DFT results

1. fcc Rh(111) with a thin SiO₂ capping layer generated by melt-quench, 39×10¹⁴ atoms/cm² in the layer, 2-sample average, 100 Å² lateral cell: DFT-r2SCAN (remark: not checked against measurements; a learned potential made the layer) fraction of reflected electrons that keep their in-plane wavevector 0.39, fraction of electrons reflected into another band 0.47
2. MnP-type RhSi(010) capped with a thin melt-quenched TiN layer, 44×10¹⁴ atoms/cm² in the layer, 2-sample average, 142 Å² lateral cell: DFT-r2SCAN (remark: not checked against measurements; a learned potential made the layer; so thin a layer can crystallize, which makes the result depend on the cell) fraction of reflected electrons that keep their in-plane wavevector 0.61, fraction of electrons reflected into another band 0.59
3. Ti/Mo(211) (bcc) with one Ti adatom per cell, A = 146 Å² per surface cell: DFT-r2SCAN (remark: not checked against measurements) fraction of reflected electrons that keep their in-plane wavevector 0.63, fraction of electrons reflected into another band 0.32
4. fcc Ir(100) with one adsorbed Ta atom per cell, 118 Å² surface cell: DFT-r2SCAN (remark: not checked against measurements) fraction of reflected electrons that keep their in-plane wavevector 0.71, fraction of electrons reflected into another band 0.28
5. Si/RuAl(110), CsCl-type substrate, one adsorbed Si atom per cell, A = 101 Å² per surface cell: DFT-r2SCAN (remark: not checked against measurements) fraction of reflected electrons that keep their in-plane wavevector 0.75, fraction of electrons reflected into another band 0.33
6. D022 Al3Ti(112) with one adsorbed Cl atom per cell, A = 110 Å² per surface cell: DFT-r2SCAN (remark: not checked against measurements) fraction of reflected electrons that keep their in-plane wavevector 0.61, fraction of electrons reflected into another band 0.30
7. fcc Rh(100) with a thin Si₃N₄ capping layer generated by melt-quench, 48×10¹⁴ atoms/cm² in the layer, 2-sample average, 116 Å² lateral cell: DFT-r2SCAN (remark: not checked against measurements; a learned potential made the layer) fraction of reflected electrons that keep their in-plane wavevector 0.27, fraction of electrons reflected into another band 0.49
8. (101̄1) surface of hexagonal close-packed ruthenium with one adsorbed hydrogen atom per surface cell, terminated with the top layer 0.34 Å above the second layer, surface cell area 105 Å²: DFT-r2SCAN (remark: not checked against measurements) fraction of reflected electrons that keep their in-plane wavevector 0.92, fraction of electrons reflected into another band 0.53
9. Pnma Rh2Si(010) under a thin melt-quenched SiO2 layer, 37×10¹⁴ atoms/cm² in the layer, 2-sample average, 80 Å² lateral cell: DFT-r2SCAN (remark: not checked against measurements; a learned potential made the layer; a wider cell would probably scatter more) fraction of reflected electrons that keep their in-plane wavevector 0.67, fraction of electrons reflected into another band 0.55
10. fcc Al(100) under a thin melt-quenched Al2O3 layer, layer of 51 atoms per nm², mean of 2 samples, 128 Å² surface cell: DFT-r2SCAN (remark: not checked against measurements; a learned potential made the layer) fraction of reflected electrons that keep their in-plane wavevector 0.28, fraction of electrons reflected into another band 0.11
11. Al-terminated θ-CuAl2(110) with one adsorbed Al atom per cell, cut with its top layer 1.35 Å above the next (Al) layer, termination variant 1, 163 Å² surface cell: DFT-r2SCAN (remark: not checked against measurements) fraction of reflected electrons that keep their in-plane wavevector 0.75, fraction of electrons reflected into another band 0.25
12. Si-terminated MnP-type NiSi(001) with one adsorbed F atom per cell, cut with its top layer 0.59 Å above the next (Ni) layer, 103 Å² surface cell: DFT-r2SCAN (remark: not checked against measurements; the bare face reconstructs in this cell) fraction of reflected electrons that keep their in-plane wavevector 0.72, fraction of electrons reflected into another band 0.30
13. fluorite CoSi2(110) with 8.3 O atoms per nm², deposited at random and annealed, 2 structures sampled and averaged, surface repeat unit of 120 Å²: DFT-r2SCAN (remark: not checked against measurements; the bare face reconstructs in this cell) fraction of reflected electrons that keep their in-plane wavevector 0.38, fraction of electrons reflected into another band 0.49
14. single Cl adatom per surface supercell on the Al-terminated (100) face of CsCl-structured NiAl, A = 131 Å² per surface cell: DFT-r2SCAN (remark: not checked against measurements) fraction of reflected electrons that keep their in-plane wavevector 0.95, fraction of electrons reflected into another band 0.01
15. CsCl-type IrAl(110) with one adsorbed Cl atom per cell, 101 Å² surface cell: DFT-r2SCAN (remark: not checked against measurements; a wider cell would probably scatter more) fraction of reflected electrons that keep their in-plane wavevector 0.94, fraction of electrons reflected into another band 0.05
16. C54 TiSi2(001) with one adsorbed H atom per cell, 157 Å² surface cell, with a the shortest axis and c the longest: DFT-r2SCAN (remark: not checked against measurements; the bare face reconstructs in this cell) fraction of reflected electrons that keep their in-plane wavevector 0.67, fraction of electrons reflected into another band 0.31
17. Pnma Rh2Si(010) with one adsorbed C atom per cell, A = 80 Å² per surface cell: DFT-r2SCAN (remark: not checked against measurements; a wider cell would probably scatter more) fraction of reflected electrons that keep their in-plane wavevector 0.67, fraction of electrons reflected into another band 0.52
18. C54 TiSi2(001) under a thin melt-quenched Si3N4 layer, layer of 49 atoms per nm², mean of 2 samples, 157 Å² surface cell, with a the shortest axis and c the longest: DFT-r2SCAN (remark: not checked against measurements; a learned potential made the layer; the bare face reconstructs in this cell) fraction of reflected electrons that keep their in-plane wavevector 0.29, fraction of electrons reflected into another band 0.55
19. N/OsAl(110), CsCl-type substrate, one adsorbed N atom per cell, A = 102 Å² per surface cell: DFT-r2SCAN (remark: not checked against measurements; the bare face reconstructs in this cell) fraction of reflected electrons that keep their in-plane wavevector 0.60, fraction of electrons reflected into another band 0.41
20. Ta/RhAl(110), CsCl-type substrate, one adsorbed Ta atom per cell, A = 100 Å² per surface cell: DFT-r2SCAN (remark: not checked against measurements; a wider cell would probably scatter more) fraction of reflected electrons that keep their in-plane wavevector 0.78, fraction of electrons reflected into another band 0.13
21. O/Al₃Lu(111) (L1_2, 1 adatom/cell), A = 120 Å² per surface cell: DFT-r2SCAN (remark: not checked against measurements) fraction of reflected electrons that keep their in-plane wavevector 0.71, fraction of electrons reflected into another band 0.31
22. fcc Rh(111) under a monolayer of hexagonal BN, 100 Å² surface cell: DFT-r2SCAN (remark: not checked against measurements) fraction of reflected electrons that keep their in-plane wavevector 0.99, fraction of electrons reflected into another band 0.27
23. atomically rough CsCl-structured ScAl(110) (self-adatom coverage 0.5 ML, random lattice sites), 2 structures sampled and averaged, surface repeat unit of 128 Å²: DFT-r2SCAN (remark: not checked against measurements; the bare face reconstructs in this cell) fraction of reflected electrons that keep their in-plane wavevector 0.56, fraction of electrons reflected into another band 0.26
24. fcc Al(111) with a thin SiOCH capping layer generated by melt-quench, 52×10¹⁴ atoms/cm² in the layer, 2-sample average, 111 Å² lateral cell: DFT-r2SCAN (remark: not checked against measurements; a learned potential made the layer) fraction of reflected electrons that keep their in-plane wavevector 0.27, fraction of electrons reflected into another band 0.10
25. Si-terminated fluorite NiSi2(111) under a thin melt-quenched SiO2 layer, layer of 40 atoms per nm², mean of 2 samples, cut with its top layer 0.78 Å above the next (Ni) layer, 151 Å² surface cell: DFT-r2SCAN (remark: not checked against measurements; a learned potential made the layer) fraction of reflected electrons that keep their in-plane wavevector 0.60, fraction of electrons reflected into another band 0.37
26. CsCl-type RhAl(110) under a thin melt-quenched Ta layer, layer of 26 atoms per nm², mean of 2 samples, 100 Å² surface cell: DFT-r2SCAN (remark: not checked against measurements; a learned potential made the layer; so thin a layer can crystallize, which makes the result depend on the cell; the samples are probably one ordered structure; a wider cell would probably scatter more) fraction of reflected electrons that keep their in-plane wavevector 0.70, fraction of electrons reflected into another band 0.18
27. Ru/W(100) (bcc) with one Ru adatom per cell, A = 161 Å² per surface cell: DFT-r2SCAN (remark: not checked against measurements; the bare face reconstructs in this cell) fraction of reflected electrons that keep their in-plane wavevector 0.69, fraction of electrons reflected into another band 0.37
28. face-centered cubic Al(100) with one adsorbed H atom in each surface cell, A = 128 Å² per surface cell: DFT-r2SCAN (remark: not checked against measurements) fraction of reflected electrons that keep their in-plane wavevector 0.90, fraction of electrons reflected into another band 0.01
29. face-centered cubic Rh(100) with one adsorbed Ta atom in each surface cell, A = 116 Å² per surface cell: DFT-r2SCAN (remark: not checked against measurements) fraction of reflected electrons that keep their in-plane wavevector 0.70, fraction of electrons reflected into another band 0.32
30. F adsorbed on Mo/Si-terminated A15 Mo₃Si(100) (one atom per surface cell), A = 95 Å² per surface cell: DFT-r2SCAN (remark: not checked against measurements) fraction of reflected electrons that keep their in-plane wavevector 0.79, fraction of electrons reflected into another band 0.41
31. fcc Ir(111) with a thin TaN capping layer generated by melt-quench, 45×10¹⁴ atoms/cm² in the layer, 2-sample average, 102 Å² lateral cell: DFT-r2SCAN (remark: not checked against measurements; a learned potential made the layer) fraction of reflected electrons that keep their in-plane wavevector 0.47, fraction of electrons reflected into another band 0.44
32. L10 TiAl(111) with 8.1 O atoms per nm², deposited at random and annealed, 2 structures sampled and averaged, surface repeat unit of 111 Å²: DFT-r2SCAN (remark: not checked against measurements) fraction of reflected electrons that keep their in-plane wavevector 0.38, fraction of electrons reflected into another band 0.08